Calculated properties

Crystal, Symmetry, Method, Remark, Result, experiment
Ca₁₉CrS₂₀, Aem2, DFT (r2SCAN), -, ΔEf -2.36 eV/atom, -
Cu4ZrS4, P-43m, hybrid DFT (HSE06), -, theoretical Eg 2.73 eV, -
"0.6 µm of AlAs, doped to 1e15 cm⁻³", -, VASP (PBE), an upper limit, log10 tunneling leakage at breakdown -20 A/cm², -
In₂Ge₃Te₃O₁₈, R32, DFT (r2SCAN), -, theoretical Eg 2.59 eV, -
perovskite KMgF₃, -, r2SCAN+rVV10, -, total magnetic moment per atom 0.00 Bohr magnetons per atom, -
"InAs (In knock-on, strain +2.5%)", -, "Our DFT code (PBE, frozen lattice)", -, displacement threshold Td 7.33 eV; electron threshold energy for knock-on displacement 297 keV; energy stored in the Frenkel pair 5.84 eV; activation energy for return 1.49 eV, -
rock-salt AgF, Fm3̄m, DFT (r2SCAN), -, ρ 7.07 g/cm3; energy above the convex hull of competing phases 9 meV per atom; atomization energy per atom 3.01 eV/atom, "density = 7.076 g/cm³ (293 K), cohesive energy = 136 kcal/mol (six-coordinate structure)"
Cs₂Pd₂Pt, P3̄m1, DFT (r2SCAN), -, theoretical Eg 0.00 eV, -